Computed values

Calculations on a manganese-on-zinc substitution (Mn<sub>Zn</sub>) in zincite (ZnO) (charge +1, spin 2, about Cs symmetry, nucleus: Mn with 4 O at 1.88 to 1.94 Å, part of the defect and with the most spin) with PBEsol on HSE06 geometries (remark: not checked against measurements) yield a nuclear quadrupole coupling constant of ⁵⁵Mn of -41.1 MHz.
With PBEsol on HSE06 geometries, we obtain for a manganese-on-gallium substitution (Mn<sub>Ga</sub>) in β-Ga<sub>2</sub>O<sub>3</sub> (charge +1, spin 3/2, on the Ga site with 6 O at a mean 2.00 Å, about Cs symmetry, nucleus: Mn with 6 O at 1.87 to 1.97 Å, part of the defect and with the most spin) (remark: not checked against measurements) a nuclear quadrupole coupling constant of ⁵⁵Mn of 9.11 MHz.
With PBEsol on HSE06 geometries, we obtain for a boron–manganese defect pair (B<sub>Si</sub>–Mn<sub>i</sub>) in diamond cubic Si (charge +1, spin 5/2, about C3v symmetry, nucleus: Mn with 1 B at 2.21 Å and 9 Si at 2.48 to 2.82 Å, part of the defect and with the most spin) (remark: not checked against measurements) a nuclear quadrupole coupling constant of ⁵⁵Mn of -14.0 MHz.
With DD-PBE0 on HSE06 geometries, we obtain for a manganese-on-hafnium substitution (Mn<sub>Hf</sub>) in monoclinic HfO<sub>2</sub> (P2<sub>1</sub>/c, no. 14) (charge -2, spin 5/2, about C1 symmetry, nucleus: Mn with 7 O at 2.09 to 2.44 Å, part of the defect and with the most spin) (remark: not checked against measurements) a nuclear quadrupole coupling constant of ⁵⁵Mn of 16.9 MHz.